{"compound": "aqueous [Hf(C2H5O2)(OH)5]²⁻", "system": "octahedral, singlet, ligand bound by 1 alcohol O, protonated at alcohol O; ligand, in any protonation state: ethylene glycol", "method": "B3LYP-D4/C-PCM with 12 explicit outer waters", "mean bond length from Hf to the ligand's alcohol O [Å]": 2.050, "mean bond length from Hf to hydroxide [Å]": 2.130, "number of hydrogen bonds donated to the outer waters": 5, "number of hydrogen bonds accepted from the outer waters": 11}